Calculations on the (010) surface plane of Ge1 N2 O1 Si1 (#9) (11.3-Å-thick slab) with DFT-PBEsol yield an ionization energy of 6.64 eV.

Calculations on the (001) surface plane of pyrite-type RhSe2 (6.1-Å-thick slab) with DFT-PBE yield a density of states within about 0.2 eV of the Fermi level of 1.022 states/eV per atom.

Calculations on the (110) surface of MgTe (F-43m) (11.5 Å film) with DFT (LDA) yield an ionization energy of 5.98 eV.

With DFT-r2SCAN, we obtain for the (110) surface plane of S2 Sn1 (#122) (7.8-Å-thick slab) an electron affinity of 4.75 eV. As measured, S2 Sn1 (P-3m1) has an electron affinity of 4.16 eV (single crystal, 300 K, slight surface contamination, possible band bending, XPS and IPES).

With RPBE, we obtain for Pb_{Bi} in a sheet of Bi1 Sb1 Te3 (1 out of 4) a work function of 4.98 eV.

With DFT-HSE06, we obtain for Cl6 Cs2 Ge1 (#225) a computed gap between filled and empty levels of 3.524 eV.

With DFT-PBEsol, we obtain for the (001) surface plane of ordered Zr0.2Ti0.8N (#87) (4.3-Å-thick slab) a mean distance to the nearest neighbour of 2.073 Å, a distance between the film's outermost nuclei of 2.257 Å and a shortest distance between two atoms of 2.056 Å.

Calculations on the (10-10) surface plane of Ge1 Pd1 Ti1 (#189) (18.9-Å-thick slab) with DFT-r2SCAN yield a work function of 4.40 eV.

With r2SCAN+D3(BJ), we obtain for ZrPtS2Se2 (Pm) a volume of 21.8 Å³/atom.

With DFT-HSE06, we obtain for a two-dimensional (2D) nanosheet of Bi3 Sb1 Se1 Te5 (#8) (1 layer thick) (remark: doubtful) an ionization energy of 5.52 eV.

With DFT-PBE, we obtain for ordered Zr0.5Ti0.5O2 (#119) a volume of 13.1 Å³/atom.

With DFT-PBE, we obtain for the (100) surface of InGa2N3 (Cmc21) (15.0 Å film) a mean distance to the nearest neighbour of 1.972 Å, a distance between the film's outermost nuclei of 13.61 Å and a shortest distance between two atoms of 1.851 Å.

With DFT-PBEsol, we obtain for Ge2 Ni1 Pd1 (#31) a density of states within about 0.2 eV of the Fermi level of 0.273 states/eV per atom.

Calculations on Te substituting for Se in In2SeS (P-6m2) (1 in 8) with PET-OMat-S+D3(BJ) (machine-learned potential) yield a substitution energy of 0.59 eV.

Calculations on Ga2 Ir1 Li1 (#225) with DFT (LDA) (remark: doubtful: it includes the strain energy of another functional's geometry) yield a formation energy of -0.50 eV/atom.

With MACE-MPA-0 (machine-learned potential), we obtain for Al4 As1 P1 Sb2 (#82) a volume of 25.4 Å³/atom.

Calculations on a neutral Hf vacancy in HfO2 (Pca21) (24-atom cell) with DFT-PBEsol yield a mean outward shift of the defect site's first shell of neighbours of 0.230 Å and a largest shift of a host atom of 0.863 Å.

Calculations on the (11-20) surface plane of ordered In0.5Al0.5As (#156) (4.1-Å-thick slab) with DFT-PBEsol yield a surface energy of 0.51 J/m2.

With DFT-PBEsol, we obtain for Mg5 S6 Zn1 (#157) a mean electronic relative permittivity of 4.380, a long-wavelength refractive index (mean over directions) of 2.093 and a birefringence (extraordinary less ordinary index) of 0.025.

With DFT-PBEsol, we obtain for the (11-20) surface of CaMgTe2 (P3m1) (9.5 Å film) a mean distance to the nearest neighbour of 2.812 Å, a distance between the film's outermost nuclei of 7.778 Å and a shortest distance between two atoms of 2.715 Å.

Calculations on Pt5Al3 (Pbam) with DFT-PBEsol yield a density of states within about 0.4 eV of the Fermi level of 0.277 states/eV per atom.

Calculations on a two-dimensional (2D) nanosheet of Br1 P1 V1 (#186) (layer count 3) with DFT (LDA) yield a net magnetic moment of 0.08 μB/atom.

Calculations on the (11-20) surface of FeCo2 (P-6m2) (6.1 Å film) with DFT-PBEsol yield a surface energy of 2.70 J/m2.

With PBE+D4, we obtain for the (010) surface plane of Br1 Cl1 Cs2 O6 (#8) (12.8-Å-thick slab) an electron affinity of 2.37 eV.

Calculations on PbHCl (P63/mmc) with PET-MAD-S 1.6 (machine-learned potential) yield a volume of 19.9 Å³/atom.

Calculations on the (10-10) surface of CdS (P63/mmc) (9.9 Å film) with DFT-r2SCAN yield a surface energy of 0.58 J/m2.

Calculations on Si substituting for As (site 2 of 4) in In6AlAs4Sb3 (Imm2) (25% Si) with DFT (LDA) yield a lattice constant a of 4.280 Å, a lattice constant b of 4.335 Å, a lattice constant c of 43.98 Å, a mean distance from the doped site to its 4 nearest neighbours of 2.620 Å and a change in volume per atom of -0.591 %.

Calculations on the (101) surface plane of phi-AgIn2 (4.5-Å-thick slab) with PET-MAD-S 1.6 (machine-learned potential) yield a surface energy of 0.61 J/m2.

With BLYP, we obtain for Bi1 Ge1 Te2 (#166) a computed band gap of 0.00 eV.

Calculations on a two-dimensional (2D) nanosheet of F2 I2 K1 Y1 (#160) (layer count 2) with DFT (LDA) (remark: doubtful) yield a work function of 6.78 eV.

Calculations on CdCl2-type MgCl2 with DFT-HSE06 yield a computed smallest direct gap of 7.032 eV. When it is measured, the band gap is 9.2 eV.

With DFT-PBEsol, we obtain for Ba2 O6 Ti1 Zr1 (#225) a lattice constant a of 8.166 Å, a density of 6.217 g/cm³, a mean distance to the nearest neighbour of 2.175 Å and a mean distance from Ba to its 12 nearest neighbours of 2.888 Å.